Calculated properties

Formula & Space group & System & Theory & Remark & Result \\
\hline
CHNH2* dissociation to NH2* and CH* on the mixed Ni/Si termination of NiSi(010) (b < a < c setting) & - & - & RPBE//rev-vdW-DF2 & - & Ea from the adsorbed reactant 0.98 eV \\
orthorhombic dimolybdenum carbide & - & r2SCAN structure, axes a < c < b & r2SCAN+SOC + Boltzmann transport with a constant mean free path & not checked against measurements & orbital magnetoresistance with the field perpendicular to the current (three-axis average, field × mean free path = 100 T nm) 3.2 %; orbital magnetoresistance with the field perpendicular to the current (three-axis average, field × mean free path = 1000 T nm) 64 %; ordinary (orbital) longitudinal magnetoresistance averaged over three axes at a field–mean-free-path product of 100 T nm 1.4 %; ordinary (orbital) longitudinal magnetoresistance averaged over three axes at a field–mean-free-path product of 1000 T nm 24 % \\
a shorted capacitor of wurtzite Al0.67Sc0.33N (0001) between Ti-ended TiN(111) electrodes & - & 8 cation planes thick, ordered alloy with zigzag chains of the rarer cation, rock-salt TiN strained to fit the film, abrupt single-domain model, with 1 N added for each outermost cation at its top interface, at the bottom electrode & TASK on r2SCAN+rVV10 geometries & the same calculation in r2SCAN+rVV10 missed its lab check; the electrode is strained by up to 5.6%; an electrode reconstructed; includes any change in the interface's bonding & change in electron Schottky barrier height on polarization reversal (P away from minus toward the electrode) -1.11 eV \\
Nb4N3 & #139 & interstitial Co diffusion & DFT (r2SCAN) & not checked against measurements & migration energy for three-dimensional diffusion 3.60 eV; formation energy of the highest transition state for Co migration, referenced to bulk Co 6.18 eV \\
gas-phase dissociative electron attachment e⁻ + WF5(NEtMe) → WF5⁻ + NEtMe & - & - & r2SCAN-D4//ωB97X-D3(BJ) & not checked against measurements & thermodynamic threshold energy at 0 K 1.13 eV \\
CH2CC* → CH2C* + C* on Al-terminated Al3Ti(110) & - & - & RPBE//rev-vdW-DF2 & the saddle has no imaginary mode on a rigid slab & Ea from the adsorbed reactant 1.16 eV \\
gaseous P(tBu)⁺ & - & rearranged, cation of: (tert-butyl)phosphorus & ωB97M-V//ωB97X-D3(BJ) & - & spin degeneracy of the electronic ground state 2 \\
amorphous indium-zinc oxide (2:1 In:Zn) & - & In atom (bonded to 6 O; 3.69 Å from the defect) at an O vacancy (charge +2; the missing O was bonded to 3 In; nearest metals In at 2.2 Å, In at 2.2 Å, In at 2.8 Å, In at 3.3 Å and In at 3.6 Å) & LAK on r2SCAN geometries & such values missed their lab check, which had only other elements; a learned potential made the glass; includes a lasting rearrangement of the glass & ¹¹⁵In NQCC (C_Q) 230 MHz \\